Calculated properties

ZnO, zinc-site vacancy paired with a sulfur dopant on an oxygen site, charge +1, spin 1/2, about C1 symmetry, nucleus: S with 1 O at 1.63 Å and 2 Zn at 2.42 to 2.69 Å, part of the defect and with the most spin by PBEsol on HSE06 geometries -> quadrupole coupling eQVzz/h of ³³S 41.5 MHz, net spin on the atom (in its Voronoi cell) 0.403 electrons